A surface Ti atom (bonded to 5 O, and to Cl of the adsorbate; 0.8 Å below the adsorbate-free surface's top heavy atom; one of 2 alike) beside intact adsorbed MoOCl4 on TiO₂(101) (anatase, clean surface) (θ = 0.86 nm⁻²) was studied in r2SCAN on r2SCAN+rVV10 geometries (remark: partly dissociated, with a bond stretched by over 18%; at best metastable, as a reacted form is lower), where its ground-state q_Bader(Ti) equals 2.28 e, its Bader charge of Ti with the core hole (hole charge included) equals 2.07 e and its initial-state Ti 2p3/2 CLS range over like atoms (max − min) equals 0.13 eV. An In atom (bonded to 5 O; to 6 O without the defect; 3.15 Å from the defect) at interstitial H (charge +1; as a hydroxyl; nearest metals Ga at 2.4 Å, Ga at 2.4 Å, Zn at 2.4 Å, Ga at 2.8 Å and Zn at 3.1 Å) in amorphous In-Ga-Zn-O (In:Ga:Zn = 1:4:1) was studied in LAK on r2SCAN geometries (remark: such values missed their lab check, which had only other elements; a learned potential made the glass), where its ¹¹⁵In quadrupole coupling C_Q (eQV_zz/h) equals 202 MHz. An O atom (bonded to 1 In, 1 Ga and 2 Zn at 1.95 to 2.18 Å) in amorphous In-Ga-Zn oxide (In:Ga:Zn = 2:1:2) (defect-free, quenched sample 7) was studied in LAK on r2SCAN geometries (remark: such values missed their lab check; a learned potential made the glass), where its C_Q(¹⁷O) equals 2.22 MHz. Within PBEsol, the solute Au on the (100) surface of Cu in Fm-3m (unreconstructed, with the step along [011], on the vicinal (9 -1 1) surface with terraces 11.4 Å wide, one Au per 7.6 Å of step, with Au attached to the step as an adatom) is found to have a z − z(unrelaxed step edge) of 0.04 Å, a lateral distance from the unrelaxed step edge (positive towards the lower terrace) of 2.49 Å and a minimum Au-Cu distance of 2.54 Å. The recoil ejection of Hf from the surface of a-HfO₂, initially bare, with O swapped for 2 F at 0.8 nm⁻² (kick along the outward normal to Hf, 5 Hf-O and 1 Hf-F bonds to the surface, 1.08 Å below the highest atom, 1.19 nm² cell at 0 K) was studied in r2SCAN (remark: a learned potential made the glass), where its mean length of its Hf–O bonds with the surface prior to the kick equals 2.11 Å, its pre-recoil Hf–F bond distance between the kicked species and the surface equals 2.14 Å, its Bader charge on the kicked Hf atom before the kick equals 2.60 e, its average QTAIM charge of the F atoms directly bonded to it before the impulse equals -0.76 e and its average QTAIM charge of the O atoms directly bonded to it before the impulse equals -1.27 e. tetragonal P42/nmc HfO₂ with Y substituting 6.25% of the cation sites and H substituting 3.12% of the anion sites (no applied stress, one SQS realization with cell contents Hf₃₀Y₂O₆₂H₂) was studied in LDA (remark: not checked against measurements), where its mean high-frequency relative permittivity equals 5.21. Within binary-encounter-Bethe (BEB) theory on G0W0 levels//ωB97X-D3(BJ), gaseous SiH2(NSi2H6) (name: (disilylamido)dihydridosilicon) (remark: this method missed its lab check) is found to have a peak total electron-impact ionisation cross-section of 15.0 Å². Within r2SCAN, an O atom (bonded to 1 In and 2 Ga; 3.10 Å from the defect) at an O vacancy holding one H (charge +1; as H on metal; the missing O was bonded to 3 In and 1 Ga; nearest metals In at 2.5 Å, In at 2.5 Å, In at 2.7 Å, Ga at 2.7 Å and In at 3.0 Å) in amorphous ternary oxide containing indium and gallium in a mole ratio of 1 to 1 (remark: such values missed their lab check; a learned potential made the glass; includes a lasting rearrangement of the glass) is found to have a C_Q(¹⁷O) of 5.11 MHz and an asymmetry parameter of the nuclear quadrupole interaction of 0.42. Within HSE06 at r2SCAN's lattice, the beryllium interstitial paired with boron incorporated on the gallium sublattice in GaN (charge +2, Cs symmetry, local vibrational mode: the 2nd highest of 13, mainly a stretch of N-Be) is found to have a harmonic wavenumber of 851 cm^-1. Fluorine incorporated on the oxygen sublattice paired with carbon incorporated on the aluminum sublattice in corundum (Al₂O₃) (charge +3, spin 1/2, about C1 symmetry, nucleus: Al with 5 O at 1.80 to 1.92 Å, 1.9 Å from the atom with the most spin) was studied in r2SCAN on HSE06 geometries, where its e²qQ/h of ²⁷Al equals -5.06 MHz and its net spin within the atom's Voronoi cell equals -0.004 electrons. the reaction Al(dmap)Cl2* → AlCl2* + dmap* on Al/Cu-terminated η2-CuAl(001) (axes b < c < a) (dmap: 1-dimethylamino-2-propoxide) was studied in r2SCAN+rVV10//rev-vdW-DF2 (remark: this method puts whole depositions too far uphill), where its ΔrE for separately adsorbed species equals 0.60 eV. The removal of one surface atom as Ag(g) on Ag(111) slab, initially bare, with Br surface coverage of 10.4 atoms per square nanometre (cell area 0.86 nm²) was studied in r2SCAN+rVV10 (remark: not checked against measurements; a rebuilt layer, which a real surface needn't reach; an upper bound), where its ΔE_rem (minimum over sites found, any ligands supplied by the surface) equals 3.61 eV. Within G0W0@ωB97X-D3(BJ)//ωB97X-D3(BJ), gaseous BMe(NH3) (name: ammine(methyl)boron) (remark: not checked against measurements) is found to have an ionisation energy of occupied level 6, counted from the highest, degenerate levels grouped of 22.4 eV and an ionisation energy of occupied level 7, counted from the highest, degenerate levels grouped of 30.1 eV. Within PBEsol ΔSCF on r2SCAN+rVV10 geometries, a surface Mo atom (bonded to 10 Mo, and to C of the adsorbate; level with the adsorbate-free surface's top heavy atom; one of 3 alike) beside intact adsorbed CH3 on bare Mo(110) surface (θ = 0.89 nm⁻²) is found to have a binding energy of the Mo 3d5/2 photoemission line (zero at the Fermi level, calibrated using one measured line) of 227.75 eV and a Mo 3d5/2 binding energy shift relative to the substrate peak of -0.15 eV. Nb_3 cluster supported on a MoTe₂ monolayer (most favorable adsorption geometry found, cluster unreacted with the surface) was studied in PBEsol (remark: the same calculation in r2SCAN+rVV10 missed its lab check), where its formation energy per atom with respect to bulk metal equals 3.11 eV. Within HSE06-D3(BJ)//r2SCAN+rVV10 with a ωB97M-V cluster correction, the etch step (*C)3Si• + CH2F2(g) → (*C)3SiF + CH2F(g) (the dangling bond taking F from CH2F2) on 4H-SiC(0001), with one H on each top Si atom (0.98 nm² cell) (remark: r2SCAN+rVV10 missed its lab check on barriers; on the hexagonally stacked one of this polytype's two terraces; semilocal DFT tends to lower or remove radicals' barriers) is found to have a barrier height ΔE‡ above the adsorbed pre-reaction complex of 1.00 eV, an ETS (relative to separated reactants) of 0.87 eV, a reverse activation energy relative to the adsorbed products of 2.58 eV and an effective activation energy Ea,eff (largest rise from any state to any subsequent state, desorption included) of 1.00 eV. An In atom (bonded to 5 O at 2.07 to 2.29 Å) (the lower in coupling of 2 such) in amorphous In-Ga-Zn-O (In:Ga:Zn = 5:1:3) (no defects, quench #6) was studied in r2SCAN with semicore states (remark: such values missed their lab check, which had only other elements; a learned potential made the glass), where its ¹¹⁵In quadrupole coupling C_Q (eQV_zz/h) equals -230 MHz. Within rev-vdW-DF2, the reaction cyclo[C(CH3)CH(SiI2)CHCHCH]* → cyclo[C(CH3)CH(SiI)CHCHCH]* + I* on Sc/Si-terminated ScSi(010) (axes c < a < b) is found to have a Si-I bond length in the transition state (breaking bond) of 3.43 Å, a magnitude of the imaginary vibrational wavenumber at the saddle point, slab kept rigid of 38 cm^-1, a net QTAIM charge on the adsorbate in the transition state of -1.62 e and a change in forward activation energy on including zero-point energy of -0.02 eV. A random O atom in amorphous In-Ga-Zn oxide (In:Ga:Zn = 2:1:1) (defect-free) was studied in LAK with a full core hole on r2SCAN geometries (remark: such values missed their lab check; a learned potential made the glass), where its mean O K-edge centroid energy for O bonded to 1 In, 2 Ga and 1 Zn (4 sites, 528–548 eV window, 1 eV broadening, calibrated against the experimental ZnO peak) equals 538.60 eV and its mean O K-edge centroid energy for O bonded to 1 In, 1 Ga and 1 Zn (5 sites, 528–548 eV window, 1 eV broadening, calibrated against the experimental ZnO peak) equals 538.42 eV. the ring-opening step cyclo[C(CH)CCCCH(O)]* -> CHC(C)CH(O)CC* on the Ir(100) surface was studied in harmonic transition-state theory on rev-vdW-DF2 (remark: this method missed its lab check on barriers), where its log₁₀ of the forward rate constant kf (s⁻¹) at 200 °C equals 5.4, its log₁₀ of the forward rate constant kf (s⁻¹) at 300 °C equals 6.9, its log₁₀ of the forward rate constant kf (s⁻¹) at 400 °C equals 7.9 and its common logarithm of the rate constant of the back reaction in s⁻¹ at 300 °C equals 4.1. the gas-phase abstraction Cu(iPr-amd) + O → Cu(CH3CH(CH3)NC(CH2)NCH(CH3)CH3) + OH (iPr-amd: N,N'-diisopropylacetamidinate) was studied in ωB97M-V//ωB97X-D3(BJ), where its Eckart κ(T) for the highest transition state at T = 100 °C equals 1, its Eckart κ(T) for the highest transition state at T = 200 °C equals 1, its Eckart κ(T) for the highest transition state at T = 300 °C equals 1 and its Eckart κ(T) for the highest transition state at T = 400 °C equals 1. Within LAK on r2SCAN geometries, a Ga atom (bonded to 4 O at 1.85 to 1.87 Å) in amorphous Ga-Zn oxide (Ga:Zn = 5:1) (defect-free, quenched sample 5) (remark: such values missed their lab check; a learned potential made the glass) is found to have a C_Q(⁷¹Ga) of -17.0 MHz. BAs (F-43m) at 6.25% C occupancy of the As site (2.3×10²¹ C atoms per cm³) (non-SOC calculation, ordered array of neutral impurities, host at its undoped r2SCAN lattice constants) was studied in r2SCAN (remark: not checked against measurements), where its free holes per dopant equals 1. Within HSE06 on r2SCAN geometries, an In atom (bonded to 5 O and 1 H; to 5 O without the defect; 2.09 Å from the defect) at an O vacancy with one H 2.6 Å away (charge -1; as H on metal; the missing O was bonded to 3 In; the metals nearest to the vacant site are In at 1.6 Å, In at 2.2 Å, In at 2.5 Å, In at 2.8 Å and Ga at 3.0 Å) in amorphous ternary oxide containing indium and gallium in a mole ratio of 3 to 1 (remark: such values missed their lab check, which had only other elements; a learned potential made the glass; it may ionize in a larger cell; metals trap two of the electrons, and in HSE06 such forms are almost never as stable as charge +1) is found to have a ¹¹⁵In quadrupole coupling C_Q (eQV_zz/h) of 213 MHz. Within PBEsol on HSE06 geometries, indium incorporated on the tin sublattice paired with fluorine incorporated on the oxygen sublattice in tetragonal rutile O₂Sn (charge +1, spin 1/2, about Cs symmetry, nucleus: Sn with 6 O at 2.01 to 2.18 Å, 2.18 Å from the atom with the most spin) is found to have a net spin within the atom's Voronoi cell of -0.005 electrons. Within ωB97M-V/SMD//B3LYP-D4 with no outer waters, [Fe(C₂H₃O₂)(OH)(H₂O)₄] dissolved in water (octahedral, quintet, ligand bound by 1 carboxyl O; ligand, in any protonation state: acetate) is found to have a HOMO energy level (E_HOMO) of -8.081 eV, an E_LUMO (possibly a diffuse state) of 0.573 eV, a solvation free energy (continuum model) of -167.1 kJ mol⁻¹ and a molecular dipole moment of 9.03 D. a freestanding (011)-oriented monoclinic Hf₀.₅Zr₀.₅O₂ (P21/c) thin film with a thickness of 8 cation layers (layered Hf/Zr ordering, 3 adsorbed HCl per face, 38 Å² surface cell) was studied in PBEsol on r2SCAN+rVV10 geometries (remark: not checked against measurements; some molecules are loosely bound and turn easily; sensitive to the arrangement of H), where its absolute value of the vacuum-level discontinuity across the film equals 0.77 eV. Platinum incorporated on the zirconium sublattice in monoclinic O₂Zr in No. 14 (charge +1, spin 1/2, about C1 symmetry, nucleus: Zr with 7 O at 2.04 to 2.34 Å, 2.34 Å from the atom with the most spin) was studied in HSE06 (remark: hardly checked against measurements for such a metal; the isotropic part is numerically unsure by about 3 MHz; the isotropic part lacks core polarization), where its isotropic ⁹¹Zr HFCC equals 5.69 MHz. A Zn atom (bonded to 5 O at 1.95 to 2.27 Å) in amorphous ternary oxide containing gallium and zinc in a mole ratio of 1 to 2 (no defects, quench #3) was studied in r2SCAN with semicore states (remark: such values missed their lab check; a learned potential made the glass), where its ⁶⁷Zn quadrupole coupling C_Q (eQV_zz/h) equals 22.6 MHz. ZrO₂:Sr,Ta (6.25 and 12.5 cat%, respectively) in the monoclinic P21/c phase (no applied stress, one SQS realization with cell contents Zr₂₆Ta₄Sr₂O₆₄) was studied in r2SCAN+rVV10, where its orientationally averaged static dielectric constant, clamped cell equals 21.0, its smallest principal component of the clamped static dielectric tensor equals 16.7, its intermediate principal clamped static permittivity ε^S equals 22.3 and its maximum principal value of the clamped static dielectric tensor (constant strain) equals 23.9. Within r2SCAN, niobium incorporated on the gallium sublattice in CuAu-type In₀.₅Ga₀.₅As (chemically ordered alloy, most stable configuration at every charge state) (remark: not checked against measurements) is found to have an algebraically smallest eigenvalue of Pij, the elastic dipole tensor, in the 0 charge state (positive if the crystal expands) of 2.5 eV, a median of the three elastic dipole tensor eigenvalues for the defect with charge 0 (positive when the crystal tends to expand) of 3.5 eV and a maximum eigenvalue of the elastic dipole tensor Pij for q = 0 (positive = expansive) of 3.5 eV. An O atom (bonded to 1 Ga and 3 Zn; 3.80 Å from the defect) at interstitial H (charge +1; as a hydroxyl; nearest metals Zn at 2.5 Å, In at 2.5 Å, In at 2.8 Å, In at 2.9 Å and Ga at 2.9 Å) in amorphous In-Ga-Zn-O (In:Ga:Zn = 3:1:2) was studied in r2SCAN (remark: not checked against measurements; a learned potential made the glass; without the cell's charged background, about 0.2 eV higher per unit of positive charge; with the core hole its sign may differ), where its O 1s BE shift (initial state only) vs. mean O BE of the defect-free film equals 0.48 eV and its defect-induced initial-state shift in the O 1s binding energy of the same atom equals 0.04 eV.